CuSc6Se5 (C2/m) / DFT (r2SCAN) / volume 20 Å^3/atom
Ag2Au8Nb (C2/m, monoclinic) / DFT (r2SCAN) / volume 17 Å^3/atom